First-principles data

| Crystal | Symmetry | System | Functional | Remark | Isotropic ¹⁹F hyperfine coupling a [MHz] | Axial ¹⁹F hyperfine coupling b (A∥ = a + 2b) [MHz] |
|---|---|---|---|---|---|---|
| α-quartz silica | #154 | F–H complex (F$_{O}$–H$_{i}$), charge -1, spin 1/2, about C1 symmetry, nucleus: F with 1 Si at 1.68 Å, part of the defect, 2.79 Å from the atom with the most spin | r2SCAN on HSE06 geometries | this charge is never the stable one; in a test radical the isotropic part was over 25% off the all-electron value | 56.1 | 58.8 |